First-principles data

When Ba2AgAuIn [Imm2] is calculated with PET-MAD-S 1.6 (machine-learned potential), the volume per atom is 31 Å^3/atom.
When Ge4SeTe3 [Cm, #8] (applied [010]–[001] shear of +1.8%) is calculated with GW (G0W0 from HSE06), the calculated Eg is 0.5 eV.
We ran r²SCAN on Pb2ZnWO6 [I4/m, #87] (remark: doubtful) and found that its directionally averaged hole effective mass (harmonic mean) is 0.651 mₑ.
When Sc4ZrAu [P4/mmm, #123] is calculated with PET-OMat-S (machine-learned potential), the volume per atom is 23 Å^3/atom.
We ran rev-vdW-DF2 on LaSI [R-3m, #166] and found that its volume per atom is 35 Å^3/atom.
When Sn3S2Te4 [P3m1] (+4.5% uniaxial strain along [11-20], other dimensions held) is calculated with HSE06+D3(BJ), the DOS within ~0.2 eV of EF is 0.129 states/eV per atom.
We ran AK13 on C6H6AlIO2 [P-1, #2] (external pressure of 1 GPa) (remark: doubtful) and found that its directionally averaged hole effective mass (harmonic mean) is 3.885 mₑ.
When bcc U is calculated with LAK, the DOS within ~0.2 eV of EF is 3.055 states/eV per atom and the mean Fermi speed is 3.742 10⁵ m/s.
When La3CuHfSe7 [P63, #173] is calculated with r2SCANh, the calculated Eg is 2.7 eV.
We ran rVV10 on Zr3WSe8 [R-3m, #166] and found that its formation energy per atom is -1.0 eV/atom.
When alpha-Sr2VO4 is calculated with LAK, the DOS within ~0.2 eV of EF is 0.272 states/eV per atom, the spin polarisation near the Fermi level is 99.63 % and the largest local spin magnetic moment μ_spin is 1.002 Bohr magnetons.
When zinc-blende ZnSe [F-43m] is calculated with WC, the calculated lowest direct bandgap is 1.191 eV. Experimentally, it has a band gap of 2.58 eV (298 K, direct).
When Ag2LaYS4 [I-4m2] is calculated with HSE, the formation energy per atom is -1.5 eV/atom.
We ran GFN1-xTB (tight binding) on Nb7Mo [P4/mmm, #123] (+0.75% biaxial strain parallel to (110)) and found that its volume per atom is 19 Å^3/atom.
When C7H8N4Te [P21, #4] (external pressure of 3 GPa) is calculated with r2SCAN+D3(BJ) (remark: doubtful: the cell isn't fully relaxed), the calculated Eg is 1.2 eV.
We ran GGA-PBEsol on Na4Cu2PSb [Amm2] and found that its density ρ is 3.563 g/cm^3, its mean nearest-neighbor separation is 2.649 Å, its a-axis length is 5.316 Å, its cell parameter along the b axis is 8.982 Å, its unit cell dimension c is 7.258 Å and its average distance from the Na site to its 15 nearest neighbors is 3.350 Å.
When BaBe2MgB2O6F2 [P-3, #147] is calculated with r²SCAN, the calculated Eg is 7.2 eV.
When MoSnO2 [P3m1, #156] is calculated with HSE03, the DOS within ~0.2 eV of EF is 0.323 states/eV per atom and the mean Fermi speed is 6.581 10⁵ m/s.
We ran PET-OMat-S (machine-learned potential) on ScAgZrSe4 [Imma] and found that its modulus of rigidity (Hill average) is 17.91 GPa, its E_Hill is 48.81 GPa, its Poisson's ratio (Voigt–Reuss–Hill average) is 0.362, its longitudinal wave speed cL in a polycrystal is 4.004 km s⁻¹, its polycrystalline shear wave velocity is 1.861 km s⁻¹ and its Debye characteristic temperature from elastic data is 211.5 K.
We ran HSE on Li3UO4 [Cmmm, #65] and found that its largest local spin magnetic moment μ_spin is 0.816 Bohr magnetons.
We ran GGA-PBEsol on ZnBr3 [C2] and found that its density ρ is 3.923 g/cm^3, its mean nearest-neighbor separation is 2.427 Å, its a-axis length is 11.69 Å, its cell parameter along the b axis is 5.829 Å, its unit cell dimension c is 8.959 Å and its β angle of the conventional unit cell is 122.2 degrees.
We ran r²SCAN on Ti2Ni2SiGe [P21/m] (at 8 GPa) and found that its volume per atom is 13 Å^3/atom.
We ran HSE on Mg8SeTe7 [Fmm2, #42] (-0.75% biaxial strain parallel to (100)) and found that its calculated lowest direct bandgap is 3.167 eV, its directionally averaged hole effective mass (harmonic mean) is 0.460 mₑ, its elastic strain energy is 0.741 meV/atom and its average in-plane stress (tensile positive) is -0.477 GPa.
We ran WC on KNaNb2O6 [Cm, #8] and found that its CBM effective mass is 0.46 mₑ.
When HgPbSSe [P2/m, #10] (external pressure of 3 GPa) is calculated with GGA-PBEsol (remark: doubtful: the reference from which the result counts may be unsound), the volumetric strain is -30.98 %.
When Ru2Ta2C3 [C2/m] is calculated with GGA-PBEsol (remark: without LO-TO splitting), the highest phonon wavenumber at q = 0 (without LO–TO splitting) is 720 1/cm.
We ran PET-OMat-S (machine-learned potential) on CaScPd2As2 [P-3m1, #164] and found that its bulk modulus K is 81 GPa.
When ZrPd4Au4 [I4/mmm, #139] is calculated with PET-OMat-S (machine-learned potential), the elastic tensor component C44 is 57.77 GPa, the Poisson's ratio (Voigt–Reuss–Hill average) is 0.355, the longitudinal wave speed cL in a polycrystal is 3.836 km s⁻¹, the polycrystalline shear wave velocity is 1.817 km s⁻¹ and the Debye characteristic temperature from elastic data is 236.9 K.
When Si3N [Cmmm] (at 1.5 GPa) is calculated with r2SCAN+rVV10, the first-shell N bond distance (max.) is 1.113 Å and the volumetric strain is -16.90 %.
When hexagonal Ni3In is calculated with DFT-LDA, the net magnetic moment μ is 0.1 μB/atom.
We ran MACE-MPA-0 (machine-learned potential) on Fe2Ir [Cmcm, #63] (remark: not the ground state; without LO-TO splitting) and found that its highest phonon wavenumber at q = 0 (without LO–TO splitting) is 185 1/cm.
We ran GGA-PBEsol on Li9NSe3 [Pm-3m] and found that its elastic tensor component C44 is 40.05 GPa, its median photon energy of the optical transitions is 5.806 eV, its Poisson's ratio (Voigt–Reuss–Hill average) is 0.184, its longitudinal wave speed cL in a polycrystal is 5.640 km s⁻¹, its polycrystalline shear wave velocity is 3.511 km s⁻¹ and its Debye characteristic temperature from elastic data is 477.9 K.